Computed values

## Ga2AlN2P (Imm2, No. 44), under biaxial strain of +0.5% in the (100) plane
r2SCAN results
remark: without LO-TO splitting
top zone-centre optical mode: 653 cm^-1